{"compound": "MnFeNi6", "space_group": "P4/mmm, no. 123", "method": "SevenNet-l3i5 (machine-learned potential)", "Voigt–Reuss–Hill shear modulus [GPa]": 74.77, "VRH Young's modulus [GPa]": 196.9, "second-order elastic constant C11 [GPa]": 236.8, "second-order elastic constant C12 [GPa]": 151.2, "second-order elastic constant C13 [GPa]": 149.3, "second-order elastic constant C33 [GPa]": 242.2}